First-principles data

Task: estimate the DD-RSH-CAM result for Fe on In's site in InAlP2 (P-4m2).
Answer: d_min(Fe–P), q = 0 2.42 Å, magnitude of the Fe displacement from its lattice site for defect charge 0 0.00 Å, d_min(Fe–P), q = -1 2.46 Å and magnitude of the Fe displacement from its lattice site for defect charge -1 0.01 Å